First-principles data

BEEF-vdW on rescaled rev-vdW-DF2 geometries predicts that B in place of one Cu atom in the top plane of the Cu(111) surface (remark: the same calculation in rev-vdW-DF2 missed its lab check on pure metals) has a substitution energy E_sub with BH3 gas minus 3/2 H2 as the B reservoir and solid Cu as the Cu reservoir of 0.76 eV and a solute segregation energy (zero at the corresponding site 4.1 Å deep, negative where this site is more stable) of -0.28 eV.